Computed values

According to HSE06, tetragonal ordered Cd₀.₂Zn₀.₈O [I-4] has a median optical excitation energy of 8.854 eV. According to PBEsol, Na2SnI3Cl [Amm2] has an orientationally averaged effective hole mass (harmonic average) of 1.107 mₑ, an arithmetic mean of the Voigt and Reuss shear moduli of 7.04 GPa, a VRH Young's modulus of 17.87 GPa, a frequency of the highest optical mode at Γ in the computed cell of 170.3 cm⁻¹, an energy of mixing ΔE_mix (reference states: Na₂SnI₄ and Na₂SnCl₄, both in space group Cmmm) of 12.18 meV atom⁻¹ and a Poisson's ratio (Voigt–Reuss–Hill average) of 0.270. According to PBEsol, orthorhombic FrPbBi [Imm2] has a lowest optical phonon frequency at Γ (imaginary shown as negative) of 34.17 cm⁻¹. According to HSE06, monoclinic ordered SrS₀.₈Se₀.₂(100) [C2/m] (slab thickness = 12.3 Å) has a computed E_g of 1.6 eV. According to HSE06, a neutral O monovacancy (V(O)) (site 4 of 9) in triclinic US₂O₉ [P-1] (24-atom supercell, referenced to the pure elements) (remark: doubtful: it includes the strain energy of another functional's geometry) has a defect formation energy of 2.5 eV. According to vdW-DF-cx, orthorhombic NbNiSi(001) [Pnma] (slab thickness = 10.5 Å) has an electronic density of states near the Fermi level (within about 0.2 eV) of 0.798 states/eV per atom. At the r2SCAN level, Ti8Ta8C15N [Fmm2] shows an a-axis lattice constant of 8.783 angstrom, a lattice parameter b of 8.787 angstrom and a unit-cell parameter c of 17.60 angstrom. According to HSE06, cubic Fr₂NaFeCl₆(110) [Fm-3m] (slab thickness = 14.6 Å) has a mean nearest-neighbour distance of 2.679 angstrom, a slab thickness d between the centres of the outermost atoms of 14.44 angstrom and a min. internuclear distance of 2.270 angstrom.